LDA predicts that tetragonal HfGeO4 [I4_1/amd] (remark: doubtful: it includes the strain energy of another functional's geometry) has a formation energy from the elements of -3.0 eV/atom.
r2SCAN gives Cu2ZnGeTeSe3 [P1] a formation energy from the elements of -0.4 eV/atom.
rVV10 predicts that orthorhombic HRhTe2 [Pmn2_1] has a formation energy from the elements of -0.1 eV/atom.
r2SCAN predicts that trigonal NbTi5C6 [P-3m1] has a formation energy from the elements of -1.0 eV/atom.
PET-OMat-S (machine-learned potential) predicts that ScInN2 [Pmmn] has a formation energy from the elements of -0.8 eV/atom.
r2SCAN+D3(BJ) gives monoclinic BaCdB2O5 [C2] a formation energy from the elements of -2.5 eV/atom.
SevenNet-l3i5 (machine-learned potential) predicts that Pd8Ag [I4/mmm] has a formation energy from the elements of 0.0 eV/atom.
MACE-MPA-0 (machine-learned potential) gives rhombohedral Sr2PtZn [R3m] a formation energy from the elements of -0.6 eV/atom.
PBEsol predicts that monoclinic Sn2Sb2Te5 [Cm] has a formation energy from the elements of -0.2 eV/atom.
r2SCAN predicts that tetragonal Ca2CdNSb [P4/mmm] has a formation energy from the elements of -0.9 eV/atom.
PET-OMat-S (machine-learned potential) gives tetragonal Zn3SnSe4 [I-42m] a formation energy from the elements of -0.5 eV/atom.
LDA predicts that Cu6SnWSe4S4 [Imm2] (remark: doubtful: it includes the strain energy of another functional's geometry) has a formation energy from the elements of -0.4 eV/atom.